First-principles data

When the (010) surface plane of orthorhombic MoBiO4 [Pnc2, no. 30] (slab thickness = 5.4 Å) is calculated with optB86b-vdW (remark: doubtful), the work function is 4.31 eV.
We ran BEEF-vdW on the (11-20) surface plane of rhombohedral CoNi2Cu [R-3m, no. 166] (slab thickness = 4.9 Å) and found that its work function is 4.63 eV.
We ran r²SCAN on the (10-10) surface plane of hexagonal TaFeB [P-62m, no. 189] (slab thickness = 20.5 Å) (remark: doubtful: the cells may be in different spin or electronic states, so their differences needn't come from the stated change) and found that its work function is 3.85 eV.
When the (001) surface plane of tetragonal Fe8Sn [I4/mmm, no. 139] (slab thickness = 7.1 Å) is calculated with HSE06, the work function is 4.40 eV.